| Formula | Symmetry | Case | Theory | Result |
|---|---|---|---|---|
| rhombohedral BiSbSeTe2 | R3m, #160 | - | PBE+D3(BJ) | bulk modulus 39 GPa |
| CaCd3C4O12 | P-1 | - | MACE-MPA-0 (machine-learned potential) | bulk modulus 79 GPa |
| half-Heusler NiScSb | F-43m, #216 | (110) surface, 19.2-Å-thick slab | r²SCAN | electron affinity 3.72 eV |
| tetragonal InSc2YN4 | I-4m2, #119 | (100) surface, 4.6-Å-thick slab | r²SCAN | ionization energy 3.65 eV |